Computed values

1. zinc-blende GaP (space group F-43m), Pt on Ga's site, net spin 0 μB at charge -1 and 1 μB at charge -2: DD-r2SCAN (remark: the spin is unsure) transition level above valence band (-1/-2) 1.48 eV, transition level below conduction band (-1/-2) 0.87 eV
2. an extra Rh atom in amorphous Zr2Al2O7, charge +3, Fermi level at mid-gap, mean over cells' lowest sites: r2SCAN+rVV10 on r2SCAN geometries (remark: not checked against measurements; a learned potential made the glass) solution energy (against bulk Rh) 3.12 eV, solution energy (against a free Rh atom) -2.67 eV
3. breakdown of Zn(C₂H₅)₂* into Zn(C₂H₅)* and C₂H₅* on an Mo(110) surface carrying a preadsorbed F layer of 10.7 atoms per nm², periodic surface cell of 1.12 square nanometres: rev-vdW-DF2 (remark: this method missed its lab check on clean surfaces' barriers; the layer rearranges into a higher form than its reference, and a lower one may exist; an adsorbed state may be short-lived; the layer has a lower arrangement that the search missed; no saddle, as the path falls straight to the products) energy of the proposed path's top above the adsorbed reactant 0.21 eV
4. P on the dangling-bond Si site of N_2O≡Si•, near the Si₂N₂O-on-Si(001) interface, 3.4 Å into the a-Si₂N₂O from interface 2: HISS (remark: one site in one model; not checked against measurements) passivation reaction energy (negative if exothermic) exchanging atoms with black P and Si (Fermi level at mid-gap of Si) 1.97 eV